{"formula": "HfO2(-111) (monoclinic, clean surface)", "case": "one impact of a neutral 25 eV C atom, θ = 0°, aim point 0.1 Å from the topmost Hf atom, impact parameters 1.69 Å to O at the top and 0.10 Å to Hf at 0.9 Å below the top, T = 0 K", "xc": "RPBE molecular dynamics", "remark": "not checked against measurements; one trajectory, not a mean", "reflected C kinetic energy [eV]": 16.38, "E_out/Ein for reflected C [%]": 65.5}
{"formula": "amorphous oxide with a metal composition of In:Ga:Zn = 3:2:1", "case": "O atom (bonded to 2 In and 1 Ga; 3.04 Å from the defect) at an O vacancy holding one H (charge +1; as H on metal; the missing O was bonded to 1 Ga and 3 Zn; nearest metals Ga at 1.8 Å, Zn at 2.1 Å, Zn at 2.4 Å, Zn at 2.5 Å and In at 3.2 Å)", "xc": "HSE06 on r2SCAN geometries", "remark": "such values missed their lab check; a learned potential made the glass", "¹⁷O quadrupole coupling constant (C_Q) [MHz]": 5.30}
{"formula": "α-cristobalite SiO2(101) with 4.9 single silanols per nm²", "case": "band of the O-H stretch of weakly hydrogen-bonded OH bonded to Si (one mode per cell) at the reacting site before the step O-HfCl3* + H → O-HfCl2* + HCl (earlier: HfCl4 binds at O-H and loses Cl as HCl), 1.6 nm² cell", "xc": "r2SCAN+rVV10", "remark": "not checked against measurements", "IIR per cell (E ⊥ surface) [km/mol]": 77}
{"formula": "amorphous oxide with a metal composition of In:Ga:Zn = 2:1:3", "case": "In atom (bonded to 6 O at 2.14 to 2.26 Å), no defects, quench #3", "xc": "LAK on r2SCAN geometries", "remark": "such values missed their lab check, which had only other elements; a learned potential made the glass", "C_Q(¹¹⁵In) [MHz]": 150}
{"formula": "Nb", "sg": "Im-3m", "case": "in shear on (110) along [001], other stresses relaxed", "xc": "r2SCAN meta-GGA", "remark": "the structure may change to another form before the highest stress; past the first instability in r2SCAN", "shortest interatomic distance d(Nb–Nb) at the highest stress for pairs that were neighbours before straining [angstrom]": 2.62, "max. Nb-Nb interatomic distance at max. stress (zero-strain neighbor list) [angstrom]": 3.56}
{"formula": "bare Al(111)", "case": "band of the rock of CH3 bonded to Si (the higher in wavenumber of 2 such; one mode per cell) at the reacting site after the step SiMe3* → SiMe2* + Me* (earlier: SiMe3(NMe2) dissociates at its bond to NMe2), 1.1 nm² cell", "xc": "rev-vdW-DF2", "remark": "such values missed their lab check in r2SCAN+rVV10; the product may have lower forms", "harmonic vibrational frequency [1/cm]": 826}
{"formula": "H_W in W(100) (site depth 1.5 Å)", "case": "H sitting off-center within the vacancy, E_f of the vacancy included", "xc": "rev-vdW-DF2", "remark": "this method missed its lab check on pure metals; metastable, as a structure with a displaced host atom lies over 1 eV lower", "replacement energy of W by H, with ½ H2(g) as the H source and solid W as the W reservoir [eV]": 2.05, "segregation energy ΔE_seg referenced to a like site 4.6 Å beneath the surface (negative values favour this site) [eV]": -1.35}
{"formula": "otherwise clean Si (001)-2×1 surface with +3.0% in-plane lattice strain", "case": "reaction SiH2Cl* → SiH2* + Cl* (decomposition of an adsorbed fragment; the group's Cl moves to a surface Si atom that is three or more bonds from its site, and its Si atom bonds to a surface Si atom that is two bonds from its site) at the two atoms of one dimer (Si-SiH2Cl and Si-Cl), 2.51 nm² supercell", "xc": "transition-state theory on RPBE//r2SCAN+rVV10", "remark": "r2SCAN+rVV10 missed its lab check on barriers; a bare dimer is flat rather than buckled in some state; on this stretched face a flat dimer may be lower; the path was followed in a higher electronic state; the reference surface relaxed to a lower form", "log10 of k in 1/s for the activated step at a temperature of 400 °C": 5.6, "log10 of k in 1/s for the activated step at a temperature of 600 °C": 7.1, "log10 of k in 1/s for the activated step at a temperature of 800 °C": 8.0, "log10 of k in 1/s for the activated step at a temperature of 1000 °C": 8.7}
{"formula": "C diffusion along the Σ7 (21-30)[0001] symmetric tilt grain boundary in hcp Ru", "xc": "RPBE", "remark": "the same calculation in r2SCAN missed its lab check", "Em(C_i) along [0001] [eV]": 0.68, "Em(C_i) along [4-510] [eV]": 1.68}
{"formula": "amorphous oxide with a metal composition of In:Ga:Zn = 3:1:1", "case": "O atom (bonded to 3 In and 1 Zn; 3.13 Å from the defect) at an O vacancy with one H 2.7 Å away (charge -1; as H on metal; the missing O was bonded to 2 In and 1 Ga; the metals nearest to the vacant site are In at 1.5 Å, Ga at 1.7 Å, In at 2.9 Å, Zn at 3.2 Å and In at 3.3 Å)", "xc": "r2SCAN meta-GGA", "remark": "such values missed their lab check; a learned potential made the glass; metals trap two of the electrons, and in HSE06 such forms are almost never as stable as charge +1; includes a lasting rearrangement of the glass", "¹⁷O quadrupole coupling constant (C_Q) [MHz]": 2.43, "quadrupolar asymmetry parameter ηQ": 0.42}
{"formula": "hydroxylated monoclinic ZrO2(-111), with 4.5 bridging OH per nm²", "case": "surface Zr atom (bonded to 6 O, and to C of the adsorbate; 1.2 Å below the adsorbate-free surface's top heavy atom) beside intact adsorbed MgCp2, coverage 0.75 per nm²", "xc": "HSE06 ΔSCF on r2SCAN+rVV10 geometries", "remark": "its lab check passed, but had no case like this; partly dissociated, with a bond stretched by over 18%; its calibration, in a metal, may not carry over; a bond of the surface opens; less sure, as electrons probably drifted into a level that the hole pulls down; less sure for a transition metal in a compound", "Zr 3d5/2 BE (vs. E_vac of the adsorbate-free surface, one-point calibration to experiment) [eV]": 186.24}
{"formula": "aqueous cleavage of the Ge-Ge bond of GeH-Ge at a corner of a ten-atom cage cut from germanium and capped with H, as on a (111) face (a cluster model of germanium) by F⁻", "case": "adduct-free direct pathway, 1 M etchant, 3 added explicit waters", "xc": "ωB97M-V/C-PCM//B3LYP-D4", "remark": "this method missed its lab check; ωB97M-V's barriers for Ge and SiGe are far above those from measured etch rates", "ΔG‡(25 °C, largest rise from reactants or any earlier minimum) [kJ mol⁻¹]": 149.5, "per-bond log10 TST rate (rate in s⁻¹) for 1 M etchant at T = 25 °C": -13.4}